GGA-PBEsol predicts that zinc blende CdTe (under uniaxial strain of +3% in the [110] direction) (remark: doubtful) has a total (electronic + ionic) dielectric constant of 12. Experiment gives unstrained CdTe (zincblende, F-43m) a static permittivity of 10.3 (low frequency).
GGA-PBEsol predicts that LiMgTlO3 (space group Imm2) has a total (electronic + ionic) dielectric constant of 19.
r²SCAN gives KS (space group P63/mmc) a total (electronic + ionic) dielectric constant of 6.
GGA-PBEsol gives BeZn5SSe5 (space group Pm) a total (electronic + ionic) dielectric constant of 10.
GGA-PBEsol gives La2YTl3S3TeSe2 (space group P1) a total (electronic + ionic) dielectric constant of 22.
r²SCAN gives Ba2GeSiN4 (space group I-4) a total (electronic + ionic) dielectric constant of 19.
GGA-PBEsol gives Sr2ScNbO6 (space group C2/m) ([001], [010] shear strain component = +2.4%) a total (electronic + ionic) dielectric constant of 43.
r²SCAN+D4 gives BaCu2O2 (space group I41/amd) a total (electronic + ionic) dielectric constant of 15.
GGA-PBEsol gives KAlSe2 (space group R-3m) a total (electronic + ionic) dielectric constant of 12.
r²SCAN gives B3 MgSe ((111) biaxial strain, ε = -1.2%) a total (electronic + ionic) dielectric constant of 7.
GGA-PBEsol predicts that AgCuAl2Se4 (space group I-42m) (remark: doubtful) has a total (electronic + ionic) dielectric constant of 10.
GGA-PBEsol predicts that Sr2PtSe (space group P4/mmm) (remark: doubtful) has a total (electronic + ionic) dielectric constant of 17.
GGA-PBEsol gives CsAuF6 (space group R-3) ((10-10) biaxial strain, ε = -2%) a total (electronic + ionic) dielectric constant of 5.
r²SCAN predicts that MgGa2GeO6 (space group R3) (constrained to the MgGa2SnO6 lattice) has a total (electronic + ionic) dielectric constant of 16.
r²SCAN predicts that SrB2SiS6 (space group P1) has a total (electronic + ionic) dielectric constant of 12.
AM05 predicts that ordered Sr0.5Ca0.5O (space group P4/mmm) has a total (electronic + ionic) dielectric constant of 36.